First-principles data

[PET-MAD-S 1.6 (machine-learned potential)] Ge4SeTe3 (Cmmm) (remark: without LO-TO splitting): top zone-centre optical mode = 176 cm⁻¹
[DFT (PBEsol)] KLaSi2O6 (Fm-3m) (remark: without LO-TO splitting): top zone-centre optical mode = 812 cm⁻¹
[DFT (PBEsol)] orthorhombic Ag2ZnSiS2Se2 (Fmm2) (remark: without LO-TO splitting): top zone-centre optical mode = 459 cm⁻¹
[r2SCAN meta-GGA] PdAg5 (Cmmm), +2.4% biaxial strain in the (100) plane (remark: without LO-TO splitting): top zone-centre optical mode = 165 cm⁻¹
[r2SCAN meta-GGA] KCa2InI6 (R3) (remark: without LO-TO splitting): top zone-centre optical mode = 175 cm⁻¹
[DFT (PBEsol)] tetragonal NbTiSi (I4/mmm) (remark: without LO-TO splitting): top zone-centre optical mode = 401 cm⁻¹
[DFT (PBEsol)] cubic PdRhIn2 (Fm-3m) (remark: without LO-TO splitting): top zone-centre optical mode = 160 cm⁻¹
[r2SCAN meta-GGA] trigonal Mg2Cd3HgTe6 (P3m1) (remark: without LO-TO splitting): top zone-centre optical mode = 271 cm⁻¹
[DFT (PBEsol)] monoclinic K2H2S (C2/c) (remark: without LO-TO splitting): top zone-centre optical mode = 3951 cm⁻¹
[r2SCAN meta-GGA] Co4Pd5 (I4/mmm) (remark: without LO-TO splitting): top zone-centre optical mode = 232 cm⁻¹
[DFT (PBEsol)] monoclinic Si2S3O (C2), (010)-plane biaxial strain: +3% (remark: without LO-TO splitting): top zone-centre optical mode = 914 cm⁻¹
[HSE06 hybrid DFT] eta-Hf3N2, pressurized to 4.5 GPa (remark: without LO-TO splitting): top zone-centre optical mode = 545 cm⁻¹